Computed values

| Compound | Symmetry | Theory | Remark | Result |
|---|---|---|---|---|
| Co2Cs2O5 | Cmc21, No. 36 | r2SCAN+U | - | crystal density 4.37 g/cm3; E_hull (compound itself excluded from the hull) 87 meV atom⁻¹ |
| Zr3N3TeF | Cmcm | r²SCAN | - | crystal density 5.94 g/cm3; E_hull (compound itself excluded from the hull) 44 meV atom⁻¹; cohesion energy 6.38 eV/atom |
| A-type europium(III) oxide | P-3m1, No. 164 | GGA-PBEsol | - | Hubbard-I promotion energy of an f electron into empty conduction states 7.6 eV |
| NaBiF6 | Fm-3m | r²SCAN | - | magnetic moment per atom 0.0 μ_B/atom |
| HgC4F6 | P-1, No. 2 | r2SCAN+D4 | - | magnetic moment per atom 0.0 μ_B/atom |
| WBO4 | I41/a, No. 88 | r²SCAN | - | rigidity modulus 182 GPa; modulus of elasticity 466 GPa |
| EuH2P2O5 | Amm2, No. 38 | r2SCAN+rVV10 | - | crystal density 3.70 g/cm3; E_hull (compound itself excluded from the hull) 103 meV atom⁻¹; cohesion energy 4.93 eV/atom |
| MnICl | P-3m1 | r2SCAN+U | the magnetic order is undecided | magnetic moment per atom 0.0 μ_B/atom |
| HgCsSbTe3 | P21/m, No. 11 | r2SCAN+rVV10 | - | magnetic moment per atom 0.0 μ_B/atom |
| ZrCsBr3 | P-6m2, No. 187 | r2SCAN+rVV10 | - | enthalpy of formation -1.7 eV/atom |
| IrAgO2 | R-3m, No. 166 | r²SCAN | - | magnetic moment per atom 0.0 μ_B/atom |
| AlEuCa2O5 | P4mm, No. 99 | r²SCAN | - | highest magnetic moment on any atom 6.05 μB; saturation magnetization 0.63 T; ferromagnetic stabilization energy relative to the lowest competing magnetic order 0.0 meV per magnetic atom |